Calculated properties

Sn₂Se₃Te [P3m1] was studied in rev-vdW-DF2, where its formation energy per atom equals -0.14 eV per atom.
double perovskite MoZnBa₂O₆ was studied in optB88-vdW (remark: doubtful: it includes the strain energy of another functional's geometry), where its formation energy per atom equals -2.77 eV per atom.
NbPt2Co [P4/mmm] was studied in SevenNet-0 (machine-learned potential), where its formation energy per atom equals -0.51 eV per atom.
Within r²SCAN, Ni₃Mo₂CoGeSi₅ [P4mm] is found to have a formation energy per atom of -0.23 eV per atom.
LiCuHgSnTe4 [I-4] was studied in SevenNet-0 (machine-learned potential), where its formation energy per atom equals -0.35 eV per atom.
Within PET-OMAD-S (machine-learned potential), Al₇As₃Bi₄ [R3m] is found to have a formation energy per atom of -0.06 eV per atom.
Within LDA, Ru₄WTa₅ [P4/mmm] (remark: doubtful: it includes the strain energy of another functional's geometry) is found to have a formation energy per atom of -0.23 eV per atom.
Within GGA-PBEsol, ZrCe₂O₆ [P-3m1] is found to have a formation energy per atom of -3.47 eV per atom.
indium niobate [P-1] was studied in GGA-PBEsol, where its formation energy per atom equals -2.26 eV per atom.
HoSb₂O₄I [P4/mmm] was studied in r²SCAN, where its formation energy per atom equals -2.15 eV per atom.
Ti2ZrMoC4 [C2/m] was studied in rMS-RPBEl (remark: doubtful: it includes the strain energy of another functional's geometry), where its formation energy per atom equals -0.66 eV per atom.
Within GGA-PBEsol, BiAuBaS₃ [P2₁/m] is found to have a formation energy per atom of -0.88 eV per atom.
SrTiIrAl [F-43m] was studied in vdW-DF-cx, where its formation energy per atom equals -0.17 eV per atom.
Within LDA, CrCsO₂ [Fd-3m] (remark: doubtful: it includes the strain energy of another functional's geometry) is found to have a formation energy per atom of -1.79 eV per atom.
Zn₃CdSe₂Te₂ [R3m] was studied in GGA-PBEsol, where its formation energy per atom equals -0.28 eV per atom.
Within LDA, Heusler SnCuNi₂ is found to have a formation energy per atom of -0.19 eV per atom.